DFT results

| crystal | symmetry | case | theory | remark | result | measured |
|---|---|---|---|---|---|---|
| L12 Ag3In(1 1 1) surface | - | t_film = 7.3 Å | PBE | - | work function Φ 4.4 eV | - |
| GeS2 | P42/nmc, tetragonal | 2D form, layer count 2 | PBE+D3 | - | energy of cleavage 0.3 J/m^2 | - |
| SbSI | Pnma, orthorhombic | neutral antisite I on the S sublattice (I(S)), 24 atoms per supercell, pure elements as reference | PET-OMat-S+D3(BJ) (machine-learned potential) | - | defect formation energy 0.7 eV | - |
| Ga5P2As3(1 0 0) surface | Imm2, orthorhombic | t_film = 7.9 Å | PBEsol+D3 | doubtful: the k-points may have missed a band edge, or a crossing of bands | conduction band minimum below the vacuum level 4.1 eV | - |
| Au | - | (111) surface slab, thickness: approx. 12 Å | PBE | - | lattice constant a 2.952 Å; nearest-neighbor distance averaged over all atoms 2.940 Å; z_max − z_min of the atomic positions 9.611 Å | - |
| BaSrF2Cl2(1 1 0) surface | Imma, orthorhombic | t_film = 8.6 Å | revTPSS | doubtful: it includes the strain energy of another functional's geometry | γ_surf 0.4 J/m^2 | - |
| In2GaAl2P5 | Cm, monoclinic | - | GFN1-xTB (tight binding) | - | mixing energy relative to Ga3Al2P5 and In3Al2P5 in the Cm structure -67.48 meV per atom | - |
| Hf4TaC5 | I4/m, tetragonal | C-site Cl (Cl(C)) (next to 4 Hf and 2 Ta), dopant: Cl, 20% | SCAN | - | DOS within ~0.4 eV of E_F 0.363 states/eV per atom | - |
| Bi2Te3 | R-3m, rhombohedral | 2D form, layer count 2 | PBE0@PBE | - | VBM depth below vacuum 5.4 eV | Bi2Te3 (R-3m): ionisation energy = 5.3 eV (photoemission threshold) |
| GeSc2Se2Te2 | R3m, rhombohedral | Se-site P (P(Se)) (3-fold site), 1 of 8 replaced | rVV10 | - | ΔE_sub 1.4 eV | - |
| TiFeB2 | Pmn21 | (100) surface, 6.0 Å film | PBE | not the ground state | total magnetic moment per atom 0.2 μ_B/atom | - |
| RuCuAl4 | R-3m | (11-20) surface, 6.1 Å film | r²SCAN | - | nearest-neighbor distance averaged over all atoms 2.455 Å; slab thickness between the outermost nuclei 4.276 Å; minimum nearest-neighbour distance 2.427 Å | - |
| GaAlNP | P3m1, trigonal | - | PBE | - | atomic volume 15 A^3/atom | - |
| HfC(0001) surface | P63/mmc, hexagonal | t_film = 9.3 Å | PBEsol | - | conduction band minimum below the vacuum level 3.7 eV | - |
| SiP | - | neutral antisite Si on the P sublattice (Si(P)) (site 1 of 3) in a sheet, 36-site supercell | PBEsol | doubtful | conduction band minimum below the vacuum level 5.1 eV | - |
| HfSnSe2S2 | - | 2D form | PBEsol | - | nearest-neighbor distance averaged over all atoms 2.586 Å; z_max − z_min of the atomic positions 3.258 Å; lattice constant a 7.326 Å; lattice constant b 7.431 Å; mean nearest-neighbour (NN) distance of selenium for a coordination number of 3 2.684 Å; mean nearest-neighbour (NN) distance of sulfur for a coordination number of 3 2.569 Å | - |
| antiperovskite Sc3InN | Pm-3m, cubic | In-site Pb (Pb(In)), dopant: Pb, 25% | PBE | - | lattice constant a 4.474 Å; mean dopant-site bond length (CN = 12) 3.180 Å; relative change in mean atomic volume 0.267 % | - |
| Mg2SnGeO6 | R3, rhombohedral | Mg-site In (In(Mg)) (site 1 of 2), 1 of 8 replaced | PBEsol | - | lattice constant a 5.187 Å; c-axis length 13.78 Å; mean dopant-site bond length (CN = 6) 2.166 Å; relative change in mean atomic volume 3.194 % | - |
| GaAlP2 | Pmc21, orthorhombic | - | PET-OMAD-S (machine-learned potential) | - | atomic volume 20 A^3/atom | - |
| GaAl4Sb5(11-20) surface | R3m, rhombohedral | t_film = 4.3 Å | r²SCAN | - | nearest-neighbor distance averaged over all atoms 2.610 Å; slab thickness between the outermost nuclei 2.732 Å; minimum nearest-neighbour distance 2.601 Å | - |
| Sc3AlN4 | R-3m, rhombohedral | N-site S (S(N)) (next to 6 Sc), dopant: S, 25% | optB88-vdW | - | computed largest E_g near the Fermi energy 0.359 eV; computed E_gap (HOMO-LUMO) 0.000 eV | - |
| Sn5Ge3 | P-43m, cubic | Ge-site P (P(Ge)), 1 of 12 replaced | r²SCAN | - | lattice constant a 6.248 Å; mean dopant-site bond length (CN = 4) 2.659 Å; relative change in mean atomic volume 0.267 % | - |
| antifluorite Rb2Se | Fm-3m | (110) surface, 23.0 Å film | r2SCAN+D3(BJ)-ATM | - | conduction band minimum below the vacuum level 1.5 eV | - |
| low cristobalite (SiO2) | - | Si-site Ge (Ge(Si)), 1 of 8 replaced | PBE | - | lattice constant a 5.090 Å; c-axis length 7.103 Å; mean dopant-site bond length (CN = 4) 1.749 Å; relative change in mean atomic volume -0.245 % | - |
| ScBiSb2Te6 | Cm, monoclinic | 2D form, layer count 3 | rVV10 | doubtful | conduction band minimum below the vacuum level 5.6 eV | - |
| wurtzite MgSe | P63mc | (11-20) surface, 8.4 Å film | PBEsol | - | γ_surf 0.5 J/m^2 | - |
| NbIrSi(0 0 1) surface | Pnma, orthorhombic | t_film = 3.6 Å | LDA | - | DOS within ~0.2 eV of E_F 0.926 states/eV per atom | - |
| InAl3PAs3 | Pm, monoclinic | neutral antisite Al on the P sublattice (Al(P)), 32-site supercell | LDA | doubtful: the moment doesn't fit the electron count, so bands are partly filled on this k-mesh | total spin moment per cell 1.877 Bohr magnetons; largest atomic spin magnetic moment 0.589 Bohr magnetons | - |
| WMoO6 | Pm, monoclinic | 2D form, 1-layer-thick film | rev-vdW-DF2 | - | E_f -2.1 eV atom⁻¹ | - |
| ZrTiO4 | C2/m | (100) surface, 10.3 Å film | MACE-MPA-0+D3(BJ) (machine-learned potential) | - | γ_surf 1.3 J/m^2 | - |
| Sr2NF | - | (11-20) surface slab, ~8 Å slab cut parallel to {110} of the cubic parent structure, with H occupying the outermost F sites | HSE06 | - | computed direct gap E_g,dir 1.473 eV | - |
| Li2SeO4 | P21/c, monoclinic | - | PBEsol | - | E_f -1.5 eV atom⁻¹ | Li2SeO4 (R-3): formation enthalpy = -1127.7 kJ/mol (single crystal, 298.15 K, solution calorimetry) |